{"compound": "Mn5Ge2", "space_group": "Ibam, orthorhombic", "system": "neutral Ge vacancy (V_Ge), μ_Ge at the Ge-rich limit", "method": "r²SCAN", "formation energy [eV]": 2.51}